Computed values

* orthorhombic TiSnS4 (space group #74), at 1 GPa: DFT (PBEsol) calculated band gap 0.00 eV
* BaSr2Nb3O9 (space group P4/mmm): SevenNet-0 (machine-learned potential) shear modulus (Hill average) 69.50 GPa, Young's modulus (Hill average) 183.5 GPa, elastic constant C11 309.1 GPa, elastic constant C12 101.7 GPa, elastic constant C13 100.8 GPa, elastic constant C33 307.4 GPa
* trigonal ordered Cd0.5Zn0.5S0.5Se0.5 (space group #156), +1.2% biaxial strain in the (0001) plane: DFT (PBE) energy relative to the unstrained cell 1.831 meV/atom, mean in-plane stress, positive in tension 1.152 GPa
* SrHfTa2O8 (space group Cm), +0.75% biaxial strain in the (001) plane: DFT (PBE) calculated band gap 3.27 eV
* BaMgHfZrO6 (space group Pmmm): DFT (PBEsol) formation energy -3.05 eV per atom
* orthorhombic GeF2 (space group #62), -1.5% uniaxial strain along [010]: rev-vdW-DF2 electron effective mass 0.98 electron masses
* ZrSiO4 (space group C2/m): rev-vdW-DF2 calculated band gap 4.39 eV; vs experimental value: ZrSiO4 (phase not stated): band gap = 6.5 eV (approximate)
* orthorhombic InS, started as Pnnm: HSE06 hybrid DFT calculated band gap 1.64 eV; vs experimental value: band gap = 2.07 eV (orthorhombic, 4.2 K)